First-principles data

formula & space group & system & method & remark & result \\
\hline
amorphous Si2N2O & - & reaction Si-O + HBr → Si-Br + H-O of one molecule with one Si-O bond, at one 1.62 Å bond picked for a low transition state, with the attacked Si bonded to 2 O and 2 N, and the leaving O to 2 Si at an angle of 120° to the bond & r2SCAN+rVV10 & not checked against measurements; a learned potential made the glass & pre-reactive complex energy relative to the separated reactants (free molecule and empty glass) 0.42 eV \\
clean Si(001)-2×1 & - & band of the Si-H stretch of SiH bonded to three Si (one mode per cell) at the reacting site after the step SiH3Cl(g) → SiH2Cl* + H* (at the two atoms of one dimer (bare Si and bare Si)), 2.4 nm² cell & rev-vdW-DF2 & the product may have lower forms & harm. freq. 2078 cm⁻¹ \\
Ge-H bond cleavage in Ge(SiH$_3$)$_3$-H (SiGe cluster model) by aqueous OH⁻ & - & 3 additional explicit water molecules, 1 M etchant, direct pathway without adduct formation & ωB97M-V/C-PCM//B3LYP-D4 & this method missed its lab check; ωB97M-V's barriers for Ge and SiGe are far above those from measured etch rates & activation free energy at 25 °C (largest rise from the reactants or any earlier minimum) 128.5 kJ/mol; common logarithm of the transition-state theory (TST) rate per bond per second in 1 molar etchant at 25 °C -9.7 \\
adsorbed tin cluster of 6 atoms on graphene & - & most stable configuration found, no reaction with the surface & r2SCAN+rVV10 & this method missed its lab check & energy per atom to break the cluster up completely into isolated adatoms on the surface 2.31 eV; binding energy of one atom to the rest of the adsorbed cluster, relative to an isolated adatom (positive if bound) 3.23 eV; E$_b$/n relative to isolated gas-phase atoms (positive = bound) 2.77 eV; dissociation energy into adsorbed 4-atom and 2-atom clusters 3.87 eV; dissociation energy into adsorbed 3-atom and 3-atom clusters 4.40 eV \\
monoclinic HfO2(010) between Mo(110) electrodes & - & model's only Mo atom bonded to 13 Mo in the electrode in a stack & PBEsol on r2SCAN geometries & atoms' shifts narrowly missed their lab check; one small model of the interface & initial-state Mo 3d core-level shift relative to the average line inside the electrode -0.07 eV \\
GaN(0001), with OH on three in four of the top Ga atoms and H2O on the rest & - & reaction OH* + BuSH → SBu* + H2O (BuSH = butanethiol), 1.05 nm² cell & r2SCAN+rVV10 & other bonds change too; the polar slab has an unscreened field; the slab has a lower form & transition-state Bader charge of the reacting Ga atom 1.68 e; transition-state Bader charge of the reacting O atom -1.29 e; transition-state Bader charge of the reacting S atom -0.63 e; transition-state Bader charge of the reacting H atom 0.59 e \\
Si–H bond-breaking reaction of Si(SiH$_3$)$_2$(OH)–H, a cluster model for Si, with F⁻(aq) & - & with 3 extra explicit water molecules and 1 M etchant, via an associative route & r2SCAN-D4/SMD//B3LYP-D4 & this method missed its lab check; the change with temperature is unreliable & common logarithm of the transition-state theory (TST) rate per bond per second in 1 molar etchant at 80 °C 1.8 \\
monoclinic hafnium(IV) oxide & No. 14 & Ti-for-Hf substitution, charge +1, spin 1/2, about C1 symmetry, nucleus: Hf with 7 O at 2.03 to 2.23 Å, 2.23 Å from the atom with the most spin & HSE06 & hardly checked against measurements for such a metal; the isotropic part lacks core polarization & hafnium-177 hyperfine interaction tensor eigenvalue closest to zero -13.1 MHz; ¹⁷⁷Hf principal hyperfine coupling constant (middle by magnitude) -13.7 MHz; hafnium-177 hyperfine interaction tensor eigenvalue farthest from zero -15.4 MHz \\
gas-phase dissociative electron attachment e⁻ + ZrCp(NMe2)2 → Zr(NMe2)2 + Cp⁻ & - & - & ωB97M-V//ωB97X-D3(BJ) & not checked against measurements; a ground state's spin is unsure; spin-contaminated & E$_{th}$ (thermochemical, 0 K) 2.72 eV \\
gaseous Ti(NEt2)⁻ & - & triplet, anion of: (diethylamido)titanium & ωB97X-D3(BJ) & - & Ti–N distance 1.996 Å \\
the reaction SiHBr3* → SiBr3* + H* on W(110) & - & - & rev-vdW-DF2 & it probably has a faster way to split; the saddle is mainly another motion than the bond's breaking & length of the breaking Si-H bond in the transition state 1.49 Å; modulus of the imaginary harmonic frequency of the transition structure on a rigid slab 17 cm⁻¹; net QTAIM charge on the adsorbate in the transition state -0.11 e; zero-point energy contribution to the forward activation barrier 0.02 eV \\
elementary step CH$_2$C(C)OH* + * → CHC(C)OH* + H* on Ir(211) & - & - & RPBE//rev-vdW-DF2 & - & barrier height from the adsorbed reactant to the transition state 0.03 eV \\